Simulation summary

Q: What does r²SCAN give for Pd3Pt2Bi2 (C2/m, No. 12)?
A: The permittivity at 633 nm (ε1) is -6.4 and the permittivity at 633 nm (ε2) is 22.

Q: What does r2SCAN+rVV10 give for Sr2Ag3InSb4 (P-4m2)?
A: The permittivity at 633 nm (ε1) is 10 and the permittivity at 633 nm (ε2) is 12.

Q: What does r²SCAN give for Hf3InC (Cmcm)?
A: The permittivity at 633 nm (ε1) is 7.7 and the permittivity at 633 nm (ε2) is 18.

Q: What does r²SCAN give for LaGe3 (Cmcm, No. 63)?
A: The permittivity at 633 nm (ε1) is -3.8 and the permittivity at 633 nm (ε2) is 14.

Q: What does r²SCAN give for CaLaPt8Ga2 (P6/mmm, No. 191)?
A: The permittivity at 633 nm (ε1) is -6.9 and the permittivity at 633 nm (ε2) is 21.

Task: estimate the r²SCAN result for Y6Ni2Ru (Immm, No. 71).
Answer: permittivity at 633 nm (ε1) -0.57 and permittivity at 633 nm (ε2) 22

Task: estimate the r²SCAN result for YNi3Rh2 (Cmmm).
Answer: permittivity at 633 nm (ε1) -11 and permittivity at 633 nm (ε2) 26

Q: What does r²SCAN give for Sr2Au3Sn (Imm2, No. 44)?
A: The permittivity at 633 nm (ε1) is -4.3 and the permittivity at 633 nm (ε2) is 9.6.